First-principles data

1. MoTa2Se3Te3 [P3m1]: PET-OMat-S (machine-learned potential) (remark: doubtful: it includes the strain energy of another functional's geometry) energy of formation -0.5 eV/atom
2. GaBr₂I [C2/m], at 6 GPa: optB88-vdW mean electron mass 1.05 m_e
3. Ru₅TaSi₄ [P4/mmm]: r²SCAN density of states within about 0.2 eV of the Fermi level 0.345 states/eV per atom
4. SnFe₂La [P6₃/mmc]: PBEsol+SOC density of states within about 0.2 eV of the Fermi level 0.971 states/eV per atom, largest spin moment on one atom 1.845 μB, largest orbital moment on one atom, in size 0.053 μB
5. BiMnFr [P4/nmm], on the lattice of FrMnSb: SCAN0 theoretical band gap 1.7 eV
6. InAl3PSb3 [R3m], on the lattice of GaAl3PSb3: r²SCAN theoretical smallest direct gap 0.796 eV
7. SnCl₃Br [Pmn2₁]: r2SCANh theoretical band gap 4.1 eV
8. PtLaCd₂ [Cmcm]: PET-MAD-S 1.6 (machine-learned potential) bulk modulus 71 GPa
9. FeLa₂LiO₆ [R-3], -1.5% uniaxial strain along [0001]: HISS (remark: not the ground state) net moment 0.3 μB/atom
10. PtVTa₅Sb [Pmm2]: r²SCAN density 15.21 g/cm³, mean distance to the nearest neighbour 2.626 Å, lattice constant a 5.175 Å, lattice constant b 5.210 Å, lattice constant c 5.150 Å, mean distance from the Pt site to its 12 nearest neighbours 2.887 Å
11. BaRh3Pb2 [P6/mmm]: rev-vdW-DF2 (remark: doubtful: it includes the strain energy of another functional's geometry) energy of formation 0.1 eV/atom
12. MnY₂S₄ [Fd-3m], +3% uniaxial strain along [001], other dimensions held: HSE06 net moment 0.7 μB/atom
13. C₂F₆Hg₂O₆S₂ [P-1], at 1.5 GPa: HSE06+D3(BJ) lowest optical phonon at the zone centre (negative if imaginary) 41.11 cm⁻¹
14. Hg₂PbSSe₂ [Cmc2₁]: LDA (remark: doubtful: it includes the strain energy of another functional's geometry) energy of formation -0.2 eV/atom
15. Mg4Hf4Cu3AgZn4 [P-43m]: rMS-RPBEl theoretical band gap 0.0 eV
16. CoNb [Pnma]: MS-PBEl theoretical band gap 0.0 eV